B2 La1 Lu1 O6 (P-1), temperature: 300; r²SCAN; lattice thermal conductivity in r2SCAN at 300 K in the best direction 1.22 W/(m K); mean lattice thermal conductivity with one isotope of each element at 300 K by the Boltzmann equation in r2SCAN 1.09 W/(m K); share of the heat-carrying phonons' scattering that is by four-phonon collisions at 300 K by the Boltzmann equation in r2SCAN 22.0 %; free path beyond which half of the heat is carried at 300 K by the Boltzmann equation in r2SCAN 3.8 nm; lattice thermal conductivity along a at 300 K by the Boltzmann equation in r2SCAN 1.14 W/(m K); lattice thermal conductivity along b at 300 K by the Boltzmann equation in r2SCAN 0.95 W/(m K)
Ag3Sc2V3O12 (Ia-3d), temperature: 300; r²SCAN; lattice thermal conductivity in r2SCAN at 300 K in the best direction 1.18 W/(m K); mean lattice thermal conductivity with one isotope of each element at 300 K by the Boltzmann equation in r2SCAN 1.22 W/(m K); share of the heat-carrying phonons' scattering that is by four-phonon collisions at 300 K by the Boltzmann equation in r2SCAN 16.0 %; free path beyond which half of the heat is carried at 300 K by the Boltzmann equation in r2SCAN 1.1 nm; lattice thermal conductivity along a at 300 K by the Boltzmann equation in r2SCAN 1.18 W/(m K); lattice thermal conductivity along b at 300 K by the Boltzmann equation in r2SCAN 1.18 W/(m K)
O3 Ta1 Tl1 (P2_1/c), temperature: 300; r²SCAN; lattice thermal conductivity in r2SCAN at 300 K in the best direction 0.88 W/(m K); mean lattice thermal conductivity with one isotope of each element at 300 K by the Boltzmann equation in r2SCAN 0.71 W/(m K); share of the heat-carrying phonons' scattering that is by four-phonon collisions at 300 K by the Boltzmann equation in r2SCAN 10.0 %; free path beyond which half of the heat is carried at 300 K by the Boltzmann equation in r2SCAN 1.0 nm; lattice thermal conductivity along a at 300 K by the Boltzmann equation in r2SCAN 0.53 W/(m K); lattice thermal conductivity along b at 300 K by the Boltzmann equation in r2SCAN 0.73 W/(m K)